Computed values

1. ordered In0.8Ga0.2P(100) surface in Imm2, 4.1 Å film: HSE06@PBE calculated lowest direct bandgap 2.378 eV; vs expt.: bulk In0.8Ga0.2P (alloy, F-43m): band gap 1.54 eV (single crystal, 300 K, direct, absorption)